First-principles data

harmonic transition-state theory on rev-vdW-DF2 run on AlH2(CH2CHCH2)(a) → AlH(CH2CHCH2)(a) + H(a) on IrAl(110)-Al/Ir (remark: this method missed its lab check on barriers) finished: log10 of the reverse rate constant in s⁻¹ at 300 °C, per site at unit coverages = 11.6, common logarithm of the reaction probability per molecule striking the surface from the gas at 300 °C = 0.0